Calculated properties

α-Al2O3 (space group R-3c, No. 167), iridium substituting for aluminum, charge -1, spin 1/2, about C1 symmetry, nucleus: Al with 6 O at 1.82 to 2.03 Å, 2.75 Å from the atom with the most spin
functional: DD-PBE0 on HSE06 geometries
²⁷Al quadrupolar coupling constant: -2.15 MHz
Voronoi spin population of the atom: -0.001 electrons